1. MgIn [P4/mmm], +1% biaxial strain in the (110) plane: PET-OMat-S (machine-learned potential) (remark: doubtful: it relaxed to a cell whose proportions differ from the given one's by over 8%) softest optical mode frequency at q = 0 (negative if unstable) 127.0 1/cm
2. Ir2Ni2SiGe3 [Pm, No. 6]: TPSS (remark: doubtful: the k-mesh, or the interpolation on it, may be too coarse) N(E) within ~0.2 eV of E_F 0.311 states/eV per atom
3. HfSn2O6 [P-3m1]: MACE-MPA-0 (machine-learned potential) volume per atom 11.0 Å^3/atom
4. MnP-type FeAs [Pnma, No. 62]: DFT-PBEsol largest single-site spin moment (m_max) 1.061 μB [measured: ordered moment = 0.51 μB (MnP type, for Fe, double-helix order)]
5. tin titanium telluride (SnTiTe4) [P-3m1, No. 164], pressure: 4.5 GPa: r2SCAN+rVV10 volume per atom 27.1 Å^3/atom
6. zinc-blende GaAs [F-43m]: DFT-PBEsol bulk modulus B_0 70 GPa [measured: bulk modulus = 75.5 GPa (zincblende, 300 K)]
7. TlAlPAs [Pmm2]: DFT-HSE06 calculated lowest direct band-gap energy E_dir 0.847 eV
8. lead zirconium tin oxide (Pb2ZrSnO6) [Pmm2, No. 25], +1% biaxial strain parallel to (001), zero out-of-plane strain: PET-OMAD-S (machine-learned potential) energy relative to the unstrained structure 2.699 meV/atom, ⟨σ_∥⟩ (tension positive) 2.997 GPa